When a neutral S monovacancy in HfZrTaS6 (#149) (27-site supercell) is calculated with HSE03, the density of states within about 0.4 eV of the Fermi energy is 0.352 states/eV per atom.
When ScZr5N6 (#12) is calculated with hybrid DFT (HSE06) (remark: doubtful: it includes the strain energy of another functional's geometry), the E_form is -1.9 eV/atom.
We ran PET-OMat-S (machine-learned potential) on the (001) facet of CaPd4Ge2 (#136) (slab thickness = 7.7 Å) and found that its γ_surf is 1.2 J m⁻².
We ran DFT-PBEsol on a neutral Mg monovacancy in MgMoF5 (#15) (28-site supercell) (remark: not the ground state) and found that its total spin magnetic moment of the cell is 10 μB and its largest local magnetic moment (spin contribution) is 1.565 μB.